## Ta3CrTe4Se4, sheet
PW91 results
remark: not the ground state; doubtful: it includes the strain energy of another functional's geometry
energy of mixing from Ta3CrSe8 and Ta3CrTe8 as such sheets: 10.38 meV/atom

## CrTa3Te7Se, nanosheet
MACE-MPA-0 (machine-learned potential) results
energy of mixing from Ta3CrSe8 and Ta3CrTe8 as such sheets: -18.10 meV/atom

## CrTa3Te3Se5, nanosheet
PBE results
remark: doubtful: it includes the strain energy of another functional's geometry
energy of mixing from Ta3CrSe8 and Ta3CrTe8 as such sheets: 30.36 meV/atom